Task: estimate the r2SCAN meta-GGA result for RhPd3In3Ga [P4/nmm].
Answer: G 29 GPa and elastic modulus (E) 81 GPa

Task: estimate the r2SCAN meta-GGA result for K2ZnHfSeS3 [Cm].
Answer: G 23 GPa and elastic modulus (E) 60 GPa

Task: estimate the r2SCAN meta-GGA result for VBe2C2 [P-3m1].
Answer: G 230 GPa and elastic modulus (E) 522 GPa

Q: What does r2SCAN meta-GGA give for HfTi2Hg4 [I4mm]?
A: The G is 38 GPa and the elastic modulus (E) is 102 GPa.